Calculated properties

- hexagonal IrAl$_3$ [P6$_3$/mmc, #194], self-supporting film (orientation (11$\bar{2}$0), thickness 0.21 nm), 1 atomic layer, 300 K, current along [1-100]: PBEsol + non-self-consistent spin-orbit coupling on rescaled r2SCAN geometries (remark: not checked against measurements; partly reconstructed from the ideal cut) G$_{ball}$/W (ΔE$_F$ = -0.2 eV) 1.65 G₀/nm, G$_{ball}$/W (ΔE$_F$ = -0.1 eV) 2.65 G₀/nm, G$_{ball}$/W (ΔE$_F$ = +0.1 eV) 2.00 G₀/nm, G$_{ball}$/W (ΔE$_F$ = +0.2 eV) 1.83 G₀/nm